{"compound": "Y₂Si₂O(P₂O₇)₃", "space_group": "R3̄c", "method": "DFT-r2SCAN", "electronic permittivity": 2.39, "lowest optical vibration at Γ [cm⁻¹]": 43, "highest vibration at Γ, with the longitudinal shift [cm⁻¹]": 1309}
{"compound": "KCa₄(BO₃)₃", "space_group": "Amm2", "method": "DFT-r2SCAN", "electronic permittivity": 2.99, "lowest optical vibration [cm⁻¹]": 45, "highest vibration at Γ, with the longitudinal shift [cm⁻¹]": 1420, "polar coupling factor 1/ε∞ − 1/ε0": 0.295}